Calculated properties

Cs2TiWBr6 (P-3m1) was studied in PET-MAD-S 1.6 (machine-learned potential), where its bulk modulus K equals 20 GPa.
Within PET-OMat-S (machine-learned potential), ordered Sn0.5Ge0.5Se0.75Te0.25 (#47) is found to have a bulk modulus K of 48 GPa.
In the lab, CaTiO3 (perovskite, Pnma) shows a bulk modulus of 177 GPa (isotropic aggregate). Within PET-OMAD-S+D3(BJ) (machine-learned potential), cubic CaTiO3 (Pm-3m) is found to have a bulk modulus K of 190 GPa.
Within PET-OMat-S (machine-learned potential), Cd3S2Te (#156) is found to have a bulk modulus K of 45 GPa.